Simulation summary

| compound | system | theory | remark | Bader charge of that N [e] |
|---|---|---|---|---|
| N_O in a-InGaZnO4 (cooling rate 270 K/ps) | charge 0, with N bonded to Zn at 1.89 Å, Zn at 1.94 Å, Zn at 2.11 Å, In at 2.25 Å | r2SCAN | a learned potential made the glass | -1.17 |